Computed values

ordered In$_{0.2}$Al$_{0.8}$Sb$_{0.6}$As$_{0.4}$ (#119) was studied in DFT-LDA, where its hole eff. mass (directional harmonic avg.) equals 0.159 mₑ, its modulus of rigidity (Hill average) equals 31.06 GPa, its E$_{Hill}$ equals 79.48 GPa, its elastic tensor component C$_{11}$ equals 108.3 GPa and its elastic tensor component C$_{12}$ equals 26.64 GPa.
Within PET-OMAD-S (machine-learned potential), ordered Ta$_{4}$Al$_{0.5}$Ga$_{0.5}$Ge (#89) (under biaxial strain of +2.4% in the (001) plane) is found to have an E$_{strain}$ of 17.88 meV atom⁻¹ and a mean in-plane normal stress in the tension-positive convention of 7.067 GPa.
Li$_{2}$TiTeO$_{6}$ (#146) was studied in SCAN+rVV10, where its enthalpy of formation equals -2.3 eV per atom.
CaZn$_{3}$W$_{4}$O$_{16}$ (#3) was studied in LMBJ, where its CBM effective mass equals 3.46 mₑ.
Within HSE06 hybrid DFT, Na$_{2}$HgSiS$_{3}$Se (#8) is found to have a density of 3.935 g cm⁻³, a mean distance to the closest neighbouring atom of 2.363 Å, a lattice constant a of 7.730 Å, a b-axis lattice constant of 7.784 Å, a c of 6.773 Å and a lattice parameter β (conventional cell) of 111.3 degrees.
Within r2SCAN meta-GGA, ordered Ta$_{0.5}$Nb$_{0.5}$Pt (#12) (under biaxial strain of +1.6% in the (001) plane) is found to have a softest optical mode frequency at q = 0 (negative if unstable) of 57.90 1/cm.
Be$_{3}$Zn$_{3}$S$_{5}$Se (#156) (under biaxial strain of -1% in the (0001) plane) was studied in r2SCAN meta-GGA, where its lattice constant a equals 3.621 Å, its c equals 18.20 Å, its density equals 3.717 g cm⁻³, its mean distance to the closest neighbouring atom equals 2.193 Å, its min. Zn–1NN distance equals 2.278 Å and its maximum first-shell Zn–neighbour separation r$_{max}$ equals 2.356 Å.
Within r2SCAN meta-GGA, Li$_{2}$CdSiSe$_{2}$STe (#8) (under biaxial strain of +1.6% in the (001) plane) is found to have a softest optical mode frequency at q = 0 (negative if unstable) of 55.32 1/cm, an orientationally averaged electronic relative permittivity ε$_{r}$,∞ of 5.467 and a zero-frequency electronic refractive index (directional average) of 2.338.
PdAg$_{5}$ (#65) (under biaxial strain of +2.4% in the (100) plane) was studied in r2SCAN meta-GGA, where its volume per atom equals 17 Å³/atom.
Within DFT-LDA, ordered CdS$_{0.8}$Se$_{0.2}$ (#160) is found to have a volume per atom of 25 Å³/atom.
Within HSE06 hybrid DFT, AgTeF$_{6}$ (#225) (under biaxial strain of +0.8% in the (111) plane) is found to have a theoretical band gap E$_{g}$ of 0.0 eV.
MnNiAl$_{2}$ (#65) was studied in r2SCAN meta-GGA (remark: doubtful), where its highest Γ-point phonon frequency of the simulation cell equals 348.8 1/cm.